First-principles data

Q: What does EV93 give for Ag2MgSiSe4 (space group I-4) (on the lattice of MgAg2SiS4)?
A: The average high-frequency dielectric constant is 6.435, the mean long-wavelength refractive index is 2.537 and the n_e − n_o is -0.094.